Simulation summary

| Formula | System | Theory | Remark | QCC C_Q for In-115 [MHz] | η (EFG) |
|---|---|---|---|---|---|
| amorphous InGaZnO4 | In atom (with a share of the trapped electrons; neighbours O at 2.07, 2.17 and 2.19 Å; nearest metal Ga at 2.66 Å; 1.62 Å from the defect) at an O vacancy (charge 0; the missing O was bonded to 1 In, 1 Ga and 1 Zn; nearest metals In at 1.6 Å, Ga at 1.7 Å, Zn at 2.2 Å, Zn at 3.0 Å and Ga at 3.6 Å) | DFT-r2SCAN | such values missed their lab check, which had only other elements; a learned potential made the glass | 301 | 0.56 |